DFT results

electron-impact cracking of SOF gas to SO⁺ + F + 2e⁻; PBE0-D3(BJ)//ωB97X-D3(BJ) (remark: not checked against measurements); thermodynamic threshold (T = 0 K) 14.15 eV
wurtzite-type Al0.75Sc0.25N containing Si at 6.25% of cation sites and charge-balancing cation vacancies at 2.08% of cation sites, 0 GPa, Al32Sc12Si3N48 quasirandom supercell, single configuration, one polar domain; r2SCAN (remark: not checked against measurements); C11 323 GPa; C12 141 GPa; C13 116 GPa; C33 244 GPa; C44 101 GPa
4H-CSi, substitutional Co on the C site, 4H phase, k site of the C sublattice, net charge -1, off-center relaxation of Co to a vacancy–interstitial-type geometry, N_def = 1 x 10^20 cm^-3, no phonon scattering by free electrons or holes, RTA solution at T = 300 K; HSE06 (partly with r²SCAN force constants) + T-matrix and Boltzmann transport (remark: the same calculation in r2SCAN missed its lab check on dopants that give free carriers; the defect's scattering is probably a little low; from a small supercell, whose images affect the defect strongly); 50% accumulation frequency of the lattice thermal conductivity 2.4 THz; phonon mean free path Λ corresponding to a normalized cumulative thermal conductivity of 50% 2100 nm
cubic O3Y2 (Ia-3), H at an interstitial site, most stable configuration of each charge state; DD-r²SCAN (remark: not checked against measurements); (-1/+1) thermodynamic transition level above the valence band edge 4.16 eV; pressure coefficient of the (+1/-1) transition level relative to the valence band maximum 3 meV/GPa; pressure coefficient of E_C − ε(+1/-1) 26 meV/GPa
low-density amorphous InGaZnO4 (5.53 g/cm³), In atom (neighbours O at 2.02, 2.07, 2.08 and 2.10 Å; nearest metal Zn at 3.20 Å; 4.49 Å from the defect) at an O vacancy holding one H (charge 0; as H on metal; the missing O was bonded to 1 In and 2 Zn; nearest metals Zn at 1.3 Å, Zn at 2.1 Å, In at 2.1 Å, Ga at 3.1 Å and Zn at 3.7 Å); HSE06 on r²SCAN geometries (remark: a learned potential made the glass; it may ionize in a larger cell; this form is never the stable one in HSE06); spin-up minus spin-down s-electron count in the atomic PAW sphere 0.004 electrons; on-site p spin magnetisation within the PAW radius 0.001 electrons; spin-up minus spin-down d occupation in the atom's PAW sphere 0.000 electrons
Si-terminated MnP-type RhSi(011) with one Si atom replaced by N at a depth of 1.4 Å, b < a < c setting, N relaxes off-site; rev-vdW-DF2; perpendicular height of nitrogen measured from the outermost atoms of the clean surface -0.15 Å; off-site displacement of N 1.30 Å; shortest N–Si distance 1.77 Å; shortest N–Rh distance 1.98 Å; net charge on nitrogen (Bader partitioning) -1.28 e; maximum host-atom displacement Δr_max 0.82 Å
gas-phase reaction Co(MeCp)2 + H2O → Co(MeCp)(OH) + MeCpH; transition-state theory on ωB97M-V//PBE0-D3(BJ) (remark: not checked against measurements; a ground state's spin is unsure; the products need a change of spin; the barrier from the reactants' complex may be much higher); log10 of the reaction frequency per molecule (s⁻¹) in 100 Pa of co-reactant at 200 °C -10.3; log10 of the reaction frequency per molecule (s⁻¹) in 100 Pa of co-reactant at 300 °C -8.1; log10 of the reaction frequency per molecule (s⁻¹) in 100 Pa of co-reactant at 400 °C -6.5
wurtzite AlN, substitutional Be on the Al site, q = -1, defect density 1×10²⁰ cm⁻³, without phonon-carrier scattering, orientational average; HSE06 (partly with r²SCAN force constants) + T-matrix and Boltzmann transport (remark: the same calculation in r2SCAN missed its lab check on dopants that give free carriers; the defect's scattering is probably a little low); lattice thermal conductivity suppression (1 − κ_L/κ_L,0) at 300 K 24 %; 1/κ_defective − 1/κ_pristine at 300 K 0.91 m K/kW
Al3Ru2 (I4/mmm), missing Al atom, Al site with multiplicity 2 and Wyckoff letter a; r2SCAN; ΔV_rel, 245-site supercell -2.6 Å³; separation between the vacancy center and the closest ruthenium atom 2.65 Å
CO adsorbed on AlCl-precovered Rh(111) with 9.9 AlCl per nm², supercell area of 1.01 nm²; rev-vdW-DF2 (remark: this method missed its lab check on clean surfaces; the layer rearranges into a higher form than its reference, and a lower one may exist; an adsorbed state may be short-lived); adsorption energy E_ads (negative = bound) -0.47 eV; change in adsorption energy relative to the clean surface (positive = weaker binding) 1.63 eV
C14 Laves phase LuOs2; r²SCAN+SOC (remark: not checked against measurements); ρ₀λ product along a (constant mean free path approximation) 19.2 ×10⁻¹⁶ Ω m²; (ρ₀λ)_c, constant mean free path 7.77 ×10⁻¹⁶ Ω m²; ρλ averaged over directions at constant λ 12.9 ×10⁻¹⁶ Ω m²
bare W(110), reaction MoO2Cl2 → MoOCl2* + O* at a full inhibitor layer of pyridine (bound by pyridine → C5H4N* + ½ H2; 4.7 per nm²), less one molecule per cell,, 1.48 nm² cell; r²SCAN+rVV10 (remark: not checked against measurements; the inhibitors move aside, over an unknown barrier); final-state energy with products adsorbed, relative to reactants at infinite separation -4.85 eV
Hf0.5Zr0.5O2/SiO2/Si(001), O atom (bonded to 1 Si at 1.60 Å and 1 Hf at 1.99 Å with an angle of 131°; 1.7 Å into the amorphous SiO2 from the SiO2/Hf0.5Zr0.5O2 interface nearest the channel's lower face) in a stack; HSE06 ΔSCF (remark: atoms' shifts narrowly missed their lab check; one small model of the interface); ΔE_B(O 1s) relative to the average inside the amorphous SiO2 on the upper channel face -1.44 eV
diamond-cubic Ge (Fd-3m), Te on a lattice site, at the measured lattice, charge +2, atom: Ge with 3 Ge at 2.45 Å and 1 Te at 2.71 Å, 2.7 Å from the defect; r²SCAN ΔSCF (remark: such values missed their lab check; one k-point can split like atoms by about 0.3 eV); initial-state term of ΔE_B(Ge 2p) (defective minus perfect crystal) 0.93 eV
bilayer of PtSSe (S-Pt-Se from the bottom) on H-MoTe2 in AbA CaB stacking, stacking sequence read from the bottom up, capital letters denote anions, lattice-matched by strain; LDA (remark: not checked against measurements); VBM energy with the top-side vacuum level set to zero -4.794 eV; CBM vs. vacuum (top surface) -4.393 eV
wz-GaN:Mg,Si with 16.7% Mg and 16.7% Si as percentages of all cation sites, (0001) layer biaxially strained by 0%, one Ga32Mg8Si8N48 quasirandom cell, no configurational averaging; r²SCAN+rVV10; average Born effective charge of Ga perpendicular to the c axis 2.63 e; mean c-axis Born effective charge of Ga 2.76 e; average Born effective charge of Mg perpendicular to the c axis 1.87 e; mean c-axis Born effective charge of Mg 2.00 e; average Born effective charge of Si perpendicular to the c axis 3.15 e; mean c-axis Born effective charge of Si 3.23 e